First-principles data

Compound; Symmetry; Method; Total magnetic moment per atom [μB/atom]
Al4Au5RhFe2; I4/mmm; GGA-PBEsol; 0.46